Calculated properties

* hydroxylated (0001) surface of α-Al$_{2}$O$_{3}$ with a bridging OH density of 15.3 nm⁻², Al atom (in a molecule with no bond to the surface; bonded to 3 C) of intact adsorbed Al2Me6, surface coverage 0.73 nm⁻²: HSE06 ΔSCF on r2SCAN+rVV10 geometries (remark: its lab check passed, but had no case like this; partly dissociated, with a bond stretched by over 18%) Al 2p3/2 core-level shift with respect to the substrate line -0.63 eV
* pristine Al(111), band of the antisymmetric C-H stretch of CH3 bonded to Si (4 modes per cell) at the reacting site after the step SiMe3* → SiMe2* + Me* (earlier: SiMe3(NMe2) dissociates at its bond to NMe2), cell area 1.1 nm²: r2SCAN+rVV10 (remark: such values missed their lab check in r2SCAN+rVV10; the product may have lower forms) intensity-weighted mean harmonic frequency 3079 cm⁻¹, anharmonic wavenumber estimated from a Morse potential 2948 cm⁻¹, harmonic freq. (deuterated, H → D) 2278 cm⁻¹
* GaN(10$\bar{1}$0) surface with each top-layer Ga capped by one NH$_{2}$ and each top-layer N by one H, band of the symmetric C-H stretch of CH3 bonded to Si (3 modes per cell) at the reacting site after the step N-H* + SiMe3(NMe2) → N-SiMe3* + HNMe2, cell area 1.0 nm²: r2SCAN+rVV10 (remark: the product may have lower forms) harmonic wavenumber of the lowest mode in the band 2997 cm⁻¹, harmonic frequency ω of the band's highest-frequency mode 3023 cm⁻¹
* glassy Hf$_{2}$Si$_{2}$O$_{5}$N$_{2}$, one H2 molecule: r2SCAN on r2SCAN+rVV10 geometries (remark: not checked against measurements; a learned potential made the glass) binding energy at the deepest site in the host (free gas as zero, negative if bound, median across 5 cells) 0.00 eV
* wurtzite-type Zn$_{0.67}$Mg$_{0.33}$O containing In at 12.5% of cation sites and charge-balancing cation vacancies at 6.25% of cation sites, stress-free, one Zn$_{23}$Mg$_{16}$In$_{6}$O$_{48}$ SQS, homogeneous ferroelectric reversal along the path through the layered-hexagonal nonpolar reference: r2SCAN+rVV10 average anion displacement relative to the cations 0.773 angstrom, effective charge per anion over the polarization reversal path -2.02 e
* the reaction MoH2Cp2* → MoHCp2* + H* on Mo(321) precovered with 6.6 CO per nm², 1.67 nm² cell: harmonic transition-state theory on RPBE//rev-vdW-DF2 (remark: may be too fast, as any rise to the separated fragments isn't counted) log10(reaction probability per collision from the gas) at 300 °C, site blocking by the layer ignored -3.4
* Si (elemental silicon) (#227), Ar interstitial at the perfect 60° dislocation, Burgers vector 1/2⟨110⟩, line along ⟨110⟩, glide plane (111), core structure: glide set, with a 5/7 ring and its core atoms paired along the line, one defect per 15.4 Å of line: HSE06 on r2SCAN geometries (remark: the same calculation in r2SCAN missed its lab check) dislocation binding energy of the defect with charge 0, positive if attractive 4.70 eV
* amorphous In-Zn-O with In:Zn = 1:5, O atom (neighbours Zn at 1.94 Å (which has 4 O), Zn at 1.94 Å (4 O), Zn at 2.10 Å (5 O), In at 2.23 Å (6 O)), quenched, defect-free, sample ID 3, 1 eV broadening applied, energy calibrant: measured ZnO peak: r2SCAN with a full core hole (remark: not checked against measurements; a learned potential made the glass) X-ray absorption cross-section σ at O K-edge peak 1 of 3 1.20 Mb, O K-edge XAS intensity at the top of peak 2 of 3 (as a cross section) 0.86 Mb, O K-edge XAS peak height (absolute cross section, 3rd of 3 peaks) 0.41 Mb
* supported Co_4 cluster on bare m-ZrO$_{2}$($\bar{1}$11), unreacted with the surface: r2SCAN+rVV10 (remark: this method missed its lab check) heaped or upright minus flat-lying energy difference 0.17 eV
* reaction Co(iPr-dad)2* → Co(CH3CH(CH3)NCHCNCH(CH3)CH3)(iPr-dad)* + H* on Si-terminated CoSi2(111) precovered with 2.0 N(CH3)2 per nm², 1.49 nm² cell, iPr-dad: 1,4-diisopropyl-1,4-diazabutadiene: harmonic transition-state theory on RPBE//rev-vdW-DF2 (remark: the barrier may be too high, as the path starts above the reactants' lowest state; any barrier to entering the layer is left out; may be too fast, as any rise to the separated fragments isn't counted) log10(reaction probability per collision from the gas) at 300 °C, site blocking by the layer ignored -29.2
* missing Ge atom close to the HfO$_{2}$/Ge(001) heterointerface, site coordinated to 4 Ge in the Ge layer, 7.5 Å below its upper (001) interface with HfO$_{2}$ (interface 1): DFT-HSE06 (remark: one site in one model; one charge is only metastable; includes a wider rearrangement of the stack; a nearby site is lower; a lower state of another sort isn't counted; this method missed its lab check) (+1/0) charge transition level above the Ge VBM -0.35 eV, trap depth below the Ge conduction band, +1/0 transition 1.02 eV, Fermi level above the amorphous HfO$_{2}$ VBM at which charge states +1 and 0 have equal formation energy 1.44 eV, trap level (+1/0) below E$_{C}$ of a-HfO$_{2}$ 4.12 eV
* amorphous In-Ga-O with In:Ga = 1:2, Ga atom (neighbours O at 1.83, 1.98, 2.10 and 2.21 Å; H at 1.56 Å; nearest metal Ga at 2.95 Å; 1.56 Å from the defect) at an O vacancy holding two H (charge 0; as two H on metals; the missing O was bonded to 3 Ga; nearest metals Ga at 1.9 Å, Ga at 2.3 Å, Ga at 2.4 Å, Ga at 2.9 Å and Ga at 3.0 Å): LAK ΔSCF on r2SCAN geometries (remark: not checked against measurements; a learned potential made the glass) Ga 2p BE shift vs. mean Ga BE of the defect-free film -0.16 eV
* borophosphosilicate glass (Si$_{28}$B$_{6}$P$_{4}$O$_{75}$, B:P:Si = 3:2:14), reaction B-O + H2S → B-SH + H-O of one molecule with one B-O bond, at one 1.36 Å bond picked for a low product, with the attacked B bonded to 3 O, and the leaving O to 1 B and 1 Si at an angle of 149° to the bond, with the molecule beside it, before it reacts: r2SCAN+rVV10 (remark: the glass is a bond-switching model) internuclear distance r between the attacked boron and the leaving oxygen 1.36 angstrom, B···S separation of the attacked centre and the guest molecule's S 5.06 angstrom, internuclear distance r from the transferred H to the S of the attacking molecule 1.34 angstrom, internuclear distance r from the migrating H to the leaving-group O 5.94 angstrom
* F-43m InAs containing 5.6×10²⁰ cm⁻³ of Zr_In defects (3.12% of In sites), periodic array of neutral dopants, at the undoped r2SCAN+rVV10 lattice, site symmetry 222, no spin-orbit coupling: TASK on r2SCAN geometries (remark: not checked against measurements; another form is close in energy, and other methods may prefer it; dopant states pin the Fermi level, so the carrier count is an estimate) unfolded conduction band (CB) weight at the Fermi level for an electron density equal to the dopant density 81 %, Zr character of the CB (at E$_{F}$ for 1 e⁻ per dopant) 4.8 %, replaced-atom character of the undoped conduction band at the energy corresponding to a filling of one electron per dopant 1.8 %
* Ru (elemental ruthenium) (#225), biaxial tension, ε$_{xx}$ = ε$_{yy}$, σ$_{zz}$ = 0, z ⊥ (111): DFT-r2SCAN (remark: run without spin, though a magnetic state lies lower at the highest stress; past the first instability in r2SCAN) perpendicular strain ε$_{⊥}$ at an in-plane biaxial strain of 4% -1.8 %, perpendicular strain ε$_{⊥}$ at an in-plane biaxial strain of 6% -2.7 %, perpendicular strain ε$_{⊥}$ at an in-plane biaxial strain of 8% -3.6 %, perpendicular strain ε$_{⊥}$ at an in-plane biaxial strain of 10% -4.7 %, perpendicular strain ε$_{⊥}$ at an in-plane biaxial strain of 12% -5.8 %, perpendicular strain ε$_{⊥}$ at an in-plane biaxial strain of 14% -7.2 %
* SiMe4 adsorbed on Si0.5Ge0.5(100), with OH on each dimer's Si and H on its Ge, on alternate sides of the row, not dissociated, surface concentration 0.82E14 cm-2: RPBE-D3//r2SCAN+rVV10 (remark: not checked against measurements; one random arrangement of the alloy) electronic adsorption energy ΔE$_{ads}$, exothermic negative -0.43 eV